DFT results

When HgGeS in #156 is calculated with r²SCAN + spin-orbit coupling, the spin splitting of the valence band is 9 meV, the spin splitting Δ_CB is 1 meV and the k-linear conduction-band spin-splitting coefficient is 0.28 eV Å.
When Ag2SnSb in #12 is calculated with r2SCAN meta-GGA, the bandgap calculated with spin–orbit coupling (SOC) is 0.00 eV.